Calculated properties

DFT (PBEsol) gives tetragonal MnFe3Co2Ni10 (P4mm, #99) (intermediate defect pair) a shortest distance between the two Co atoms of 3.561 Å.

DFT (PBEsol) gives monoclinic Ge4CoSi11 (Cm, #8) (distant dopant pair) a shortest distance between the two Co atoms of 4.889 Å.